Calculated properties

Compound; Space group; Method; Interband imaginary permittivity ε″ at 0.5 eV; Interband imaginary permittivity ε″ at 0.75 eV; Interband imaginary permittivity ε″ at 1 eV; Interband imaginary permittivity ε″ at 1.25 eV; Interband imaginary permittivity ε″ at 1.5 eV; Interband imaginary permittivity ε″ at 2 eV
Au8Pd6Mg; R-3, rhombohedral; r2SCAN; 72; 35; 28; 25; 23; 19